{"compound": "Na2CoO3", "space_group": "C2/c", "method": "the learned potential PET-OMATPES, at its own relaxed structure and not DFT's", "equilibrium volume predicted by a machine-learned interatomic potential [Å3/atom]": 10.33, "MLIP formation energy (MLIP-relaxed structures) [eV per atom]": -1.311, "ΔE_MLIP vs. competing phases (all phases MLIP-relaxed) [meV/atom]": 156}